CoPTe (space group Pca21), (010) surface, 5.8 Å film | TM | ionization energy: 4.9 eV
Hf₄S₄SeTe₃ (space group P1), substitutional Sb impurity at the Te site (site 3 of 3), 1-in-6 replacement | r2SCAN-L (remark: doubtful: it includes the strain energy of another functional's geometry) | substitution energy: 1.4 eV